Computed values

Task: estimate the HSE06-D3(BJ)//r2SCAN+rVV10 with a ωB97M-V cluster correction result for the etch step (*O)2SiF2 + CHF3(g) → (*O)SiF3 + *OCHF2 (CHF3 breaking the Si-O back bond; once the site has reacted with 1 HF) on α-cristobalite SiO2(101) with 4.9 single silanols per nm² (1.63 nm² cell) (remark: not checked against measurements).
Answer: adsorption energy before reaction (negative if bound) -0.25 eV and reaction energy (from the separated reactants to the product) 0.06 eV

Task: estimate the RPBE//r2SCAN+rVV10 result for the etch step (*Ge)(*Si)SiF2 + HF(g) → (*Si)SiF3 + *GeH (HF breaking the Si-Ge back bond; once the site has reacted with 1 F2; Ge in place of one of the site's Si neighbours) on Si(100)-(2×1) passivated with one F per dimer atom (two per dimer) (1.18 nm² cell) (remark: not checked against measurements).
Answer: adsorption energy before reaction (negative if bound) 0.06 eV and reaction energy (from the separated reactants to the product) -0.60 eV

Task: estimate the RPBE//r2SCAN+rVV10 result for the etch step HBr(g) → Br (held as an anion, near the surface but with no covalent bond to it) + H (on 1 O) (HBr splitting its H-Br bond, starting over Hf and O) on amorphous HfO2 with 6.7 OH per nm² (1.19 nm² cell) (remark: not checked against measurements; one patch of a glass that a learned potential made).
Answer: adsorption energy before reaction (negative if bound) 0.02 eV and reaction energy (from the separated reactants to the product) -0.77 eV

Q: What does RPBE//r2SCAN+rVV10 give for the reaction N-SiH2I* + H → N-SiH2* + HI (ligand's removal by a hydrogen atom; following N-H* + SiH2I2 → N-SiH2I* + HI; the grafted Si is bonded to one NH of the surface) on β-Si<sub>3</sub>N<sub>4</sub>(0001) with NH<sub>2</sub> at 6.0 × 10¹⁴ cm⁻² and NH at 6.0 × 10¹⁴ cm⁻² (1.50 nm² cell) (remark: not checked against measurements; no other adsorption site was searched)?
A: The adsorption energy before reaction (negative if bound) is 0.12 eV.